Simulation summary

[LDA (VWN)] Y3AsTe2 in P-3m1, +1.5% biaxial strain in the (0001) plane: calculated band gap = 0.00 eV
[DFT (r2SCAN)] orthorhombic Ca4MgTe5 in Immm, +1% biaxial strain in the (001) plane: calculated band gap = 2.06 eV
[DD-r²SCANH] rhombohedral ordered IrBiSe0.75S0.25 in R3: calculated band gap = 1.01 eV
[r²SCAN+rVV10+SOC] orthorhombic ordered PbGe0.5Sn0.5 in Pmm2: calculated band gap = 0.00 eV
[DFT (r2SCAN)] NbCr7 in I4/mmm: calculated band gap = 0.00 eV
[r²SCAN+SOC] Ge3Si2C in P3m1, +2.4% biaxial strain in the (11-20) plane, other dimensions held: calculated band gap = 0.00 eV
[DFT (PBEsol)] rhombohedral MgZn6Se7 in R3m: calculated band gap = 1.30 eV
[HISS] YW2Si2C in P4/mmm: calculated band gap = 0.00 eV